DFT results

Task: estimate the transition-state theory on HSE06-D3(BJ)//r2SCAN+rVV10 result for the etch step (*Si)SiF3 + *Si-F → *Si + *Si + SiF4(g) (SiF4 leaving, with a neighbour's F; once the site has reacted with 2 F2) on dimer-reconstructed Si(100)-(2×1) surface with each dimer atom capped by one F (cell area 1.18 nm²) (remark: r2SCAN+rVV10 missed its lab check on barriers).
Answer: log10 of the rate constant of crossing the barrier in s⁻¹ (25 °C) -11.1, log10 of the rate constant of crossing the barrier in s⁻¹ (250 °C) -0.5 and log10 of the rate constant of crossing the barrier in s⁻¹ (600 °C) 5.1

Task: estimate the transition-state theory on rev-vdW-DF2//r2SCAN+rVV10 result for the reaction O-Hf(NEtMe)3* + O3 → O-Hf(NEtMe)2(NMeCHMe-OOOH)* (oxidant's insertion; following O-H* + Hf(NEtMe)4 → O-Hf(NEtMe)3* + HNEtMe; the grafted Hf is bonded to one O and one OH of the surface) on α-cristobalite SiO2(101) with 4.9 single Si-OH groups per nm² (surface supercell of 1.63 nm²) (remark: not checked against measurements; a higher saddle may lie on the way; a spin crossing wasn't calculated; an electron probably moves on adsorption; its electronic state is in doubt; one determinant describes ozone poorly; the surface has already gained unpaired spins).
Answer: log10 of the rate constant of crossing the barrier in s⁻¹ (from the adsorbed state, 100 °C) 10.1, log10 of the rate constant of crossing the barrier in s⁻¹ (from the adsorbed state, 200 °C) 10.7, log10 of the rate constant of crossing the barrier in s⁻¹ (from the adsorbed state, 300 °C) 11.2 and log10 of the rate constant of crossing the barrier in s⁻¹ (from the adsorbed state, 400 °C) 11.5